First-principles data

At the optB86b-vdW level, a neutral In vacancy (4-fold site) in In4SnO8 (C2/m) (26-atom cell) shows a net spin magnetisation per cell of 3.001 μ_B and a highest spin moment of any atom of 0.637 μ_B.
According to r²SCAN, a neutral rubidium vacancy in monoclinic RbK3Au2Sb2 (Pm) (32-atom supercell) (remark: doubtful) has a net spin magnetisation per cell of 0.498 μ_B and a highest spin moment of any atom of 0.038 μ_B.